Computed values

monoclinic Sm(OH)₂Br (#11) by HSE06+D3 → ρ 5.80 g/cm³, E_hull (compound itself excluded from the hull) -46 meV/atom
monoclinic intermetallic ZrNi₃Zn₉ (#12) by r²SCAN → ρ 8.05 g/cm³, E_hull (compound itself excluded from the hull) 4 meV/atom, cohesive energy (E_coh) 2.77 eV atom⁻¹, density of states at the Fermi level 0.37 per eV per atom
Ag2SnSe2S (Cmc21) by r²SCAN+rVV10 → ρ 5.57 g/cm³, E_hull (compound itself excluded from the hull) 38 meV/atom, cohesive energy (E_coh) 3.29 eV atom⁻¹
tetragonal intermetallic BaAu₁₀Pb (#141) by r²SCAN → ρ 15.16 g/cm³, E_hull (compound itself excluded from the hull) 30 meV/atom, cohesive energy (E_coh) 3.49 eV atom⁻¹, density of states at the Fermi level 0.35 per eV per atom
V6Mo5Al (Immm) by r²SCAN → ρ 7.87 g/cm³, E_hull (compound itself excluded from the hull) 15 meV/atom, cohesive energy (E_coh) 5.13 eV atom⁻¹, density of states at the Fermi level 0.69 per eV per atom
cubic InTe (indium telluride) (#225) by r²SCAN → ρ 6.66 g/cm³, E_hull (compound itself excluded from the hull) 90 meV/atom, cohesive energy (E_coh) 2.72 eV atom⁻¹, density of states at the Fermi level 0.46 per eV per atom [observed: InTe (tetragonal, I4/mcm): density 6.29 g/cm³]
rhombohedral CaBi₂Se₄ (calcium bismuth selenide) (#166) by rev-vdW-DF2 → ρ 6.48 g/cm³, E_hull (compound itself excluded from the hull) 18 meV/atom
hexagonal SrNi₃Ge₂ (strontium nickel germanide) (#194) by r²SCAN → ρ 6.83 g/cm³, E_hull (compound itself excluded from the hull) 4 meV/atom, cohesive energy (E_coh) 4.37 eV atom⁻¹, density of states at the Fermi level 0.43 per eV per atom
monoclinic Mg₂CdSe₃ (magnesium cadmium selenide) (#9) by r²SCAN → ρ 4.07 g/cm³, E_hull (compound itself excluded from the hull) 4 meV/atom, cohesive energy (E_coh) 3.24 eV atom⁻¹
Sc3Ge4 (Cmcm) by r²SCAN → ρ 5.32 g/cm³, E_hull (compound itself excluded from the hull) 26 meV/atom, cohesive energy (E_coh) 4.68 eV atom⁻¹, density of states at the Fermi level 0.30 per eV per atom
B32 LiIn by r²SCAN → ρ 5.08 g/cm³, E_hull (compound itself excluded from the hull) 12 meV/atom, cohesive energy (E_coh) 2.35 eV atom⁻¹, density of states at the Fermi level 0.16 per eV per atom [observed: density 5.158 g/cm³ (single crystal, 293 K)]
orthorhombic Y₂GaS (yttrium gallium sulfide) (#63) by r²SCAN+rVV10 → ρ 5.21 g/cm³, E_hull (compound itself excluded from the hull) 3 meV/atom, cohesive energy (E_coh) 5.26 eV atom⁻¹, density of states at the Fermi level 0.38 per eV per atom
rhombohedral SrBi₃O₆ (strontium bismuth oxide) (#148) by GGA-PBEsol → ρ 8.16 g/cm³, E_hull (compound itself excluded from the hull) 96 meV/atom, density of states at the Fermi level 0.26 per eV per atom
tetragonal Li₂SrSiTe₄ (#121) by r²SCAN → ρ 4.38 g/cm³, E_hull (compound itself excluded from the hull) -3 meV/atom, cohesive energy (E_coh) 3.34 eV atom⁻¹
Sr2N (R-3m) by rev-vdW-DF2 → ρ 3.63 g/cm³, E_hull (compound itself excluded from the hull) -88 meV/atom, density of states at the Fermi level 0.34 per eV per atom [observed: density 3.547 g/cm³ (X-ray)]
rhombohedral CdIn₄Sb₄S (#160) by r²SCAN → ρ 5.42 g/cm³, E_hull (compound itself excluded from the hull) 37 meV/atom, cohesive energy (E_coh) 2.70 eV atom⁻¹
monoclinic ZrSeS₂ (#11) by r²SCAN+rVV10 → ρ 4.37 g/cm³, E_hull (compound itself excluded from the hull) 54 meV/atom, cohesive energy (E_coh) 5.04 eV atom⁻¹
tetragonal intermetallic Ta₄Nb₄W (#139) by r²SCAN → ρ 13.32 g/cm³, E_hull (compound itself excluded from the hull) 3 meV/atom, cohesive energy (E_coh) 7.27 eV atom⁻¹, density of states at the Fermi level 1.13 per eV per atom
PbTiS2 (R-3m) by r²SCAN+rVV10 → ρ 6.05 g/cm³, E_hull (compound itself excluded from the hull) 9 meV/atom, cohesive energy (E_coh) 4.75 eV atom⁻¹, density of states at the Fermi level 0.57 per eV per atom
Hf3Sn (I4/mmm) by r²SCAN → ρ 12.52 g/cm³, E_hull (compound itself excluded from the hull) 16 meV/atom, cohesive energy (E_coh) 5.90 eV atom⁻¹, density of states at the Fermi level 0.56 per eV per atom
orthorhombic BaZn₂O₃ (barium zinc oxide) (#71) by r²SCAN → ρ 6.59 g/cm³, E_hull (compound itself excluded from the hull) 23 meV/atom, cohesive energy (E_coh) 4.28 eV atom⁻¹
orthorhombic Sr₂AlSi₃ (strontium aluminum silicide) (#44) by r²SCAN → ρ 3.38 g/cm³, E_hull (compound itself excluded from the hull) 30 meV/atom, cohesive energy (E_coh) 3.95 eV atom⁻¹, density of states at the Fermi level 0.36 per eV per atom
tetragonal Ca₄SiAs (#123) by r²SCAN+rVV10 → ρ 2.52 g/cm³, E_hull (compound itself excluded from the hull) 22 meV/atom, cohesive energy (E_coh) 3.64 eV atom⁻¹, density of states at the Fermi level 0.42 per eV per atom
rhombohedral Lu₂AsTe (#166) by r²SCAN → ρ 9.09 g/cm³, E_hull (compound itself excluded from the hull) 26 meV/atom, cohesive energy (E_coh) 5.00 eV atom⁻¹, density of states at the Fermi level 0.36 per eV per atom